crystal; symmetry; method; density of states within about 0.4 eV of the Fermi level [states/eV per atom]
Pt3CuAl2; P4/mmm; r2SCAN+SOC; 0.297